Calculated properties

S incorporated on the Se sublattice (site 2 of 2) in La8GeSe7 (space group I4/mmm) (1 in 14) was studied in DFT (LDA) (remark: doubtful: it includes the strain energy of another functional's geometry), where its substitutional energy equals -0.51 eV. Within AM05, Ti incorporated on the Hf sublattice in IrHfCa (space group P4/nmm) (1 in 8) (remark: doubtful: it includes the strain energy of another functional's geometry) is found to have a substitutional energy of 0.25 eV. Within DFT (LDA), W incorporated on the Sc sublattice in full-Heusler SnPd2Sc (1 in 8) (remark: doubtful: it includes the strain energy of another functional's geometry) is found to have a substitutional energy of 4.03 eV. Nb substituting for Mo (site 1 of 2) in WTiMo2S8 (space group P3m1) (1 in 6) was studied in DFT-PBEsol (remark: doubtful: it includes the strain energy of another functional's geometry), where its substitutional energy equals -0.47 eV. Within PET-OMat-S+D3(BJ) (machine-learned potential), Si substituting for Ge in Be2SnGeAs4 (space group I-4) (1 in 4) is found to have a substitutional energy of -0.13 eV. Within PET-MAD-S 1.6+D3(BJ) (machine-learned potential), Ga incorporated on the In sublattice (site 2 of 2) in ordered In0.75Al0.25Sb (space group I-42m) (1 in 12) is found to have a substitutional energy of 0.05 eV. Within rVV10, Au incorporated on the In sublattice (site 2 of 2) in gamma-indium monoselenide (space group R3m) (1 in 14) is found to have a substitutional energy of 1.66 eV. La incorporated on the Ba sublattice in Rh3BaGe2 (space group P6/mmm) (1 in 6) was studied in PET-OMAD-S (machine-learned potential), where its substitutional energy equals -1.21 eV. As incorporated on the Te sublattice (site 2 of 2) in Mo2WSe2Te4 (space group P-6m2) (1 in 16) was studied in DFT-r2SCAN (remark: doubtful: it includes the strain energy of another functional's geometry), where its substitutional energy equals 0.72 eV. Within r2SCAN+rVV10, As incorporated on the Ge sublattice (site 3 of 3) in Sn3Ge3Si8 (space group R3m) (1 in 9) is found to have a substitutional energy of 0.58 eV. Within r2SCAN+D3(BJ), Ga incorporated on the Pt sublattice (next to 5 S and 1 Se) in ordered PtS0.75Se0.75Te0.5 (space group P1) (1 in 8) is found to have a substitutional energy of -0.65 eV. Within DFT-PBEsol, Ni substituting for Pt (4-fold site) in Ca2Pt3AlSi4 (space group C222) (1 in 9) is found to have a substitutional energy of 1.08 eV.